Simulation summary

When the reaction SiHCl3(g) → SiHCl2* + Cl* (dissociative adsorption; SiHCl2 goes to the Ge atom and Cl to the Si atom) at two bonded surface atoms (bare Si and bare Ge) on otherwise H-passivated Si(110) surface (in-plane supercell area 1.25 nm²) is calculated with r2SCAN+rVV10, the d(Si–Ge) at the TS (bond formed) is 2.97 angstrom, the d(Cl–Si) at the TS (bond formed) is 2.37 angstrom, the R(Si-Cl) in the transition-state geometry, bond broken is 2.21 angstrom and the lower limit of the transition-state imaginary frequency is 90 cm-1. When the reaction SiCl2(g) + Cl* → SiCl3* (insertion in a surface bond) at a surface Ge atom on chlorine-covered germanium (110) surface (in-plane supercell area 1.36 nm²) is calculated with r2SCAN+rVV10 (remark: includes the strain of a crowded layer), the d(Si–Ge) at the TS (bond formed) is 2.77 angstrom, the d(Si–Cl) at the TS (bond formed) is 2.51 angstrom, the R(Ge-Cl) in the transition-state geometry, bond broken is 2.24 angstrom and the lower limit of the transition-state imaginary frequency is 53 cm-1.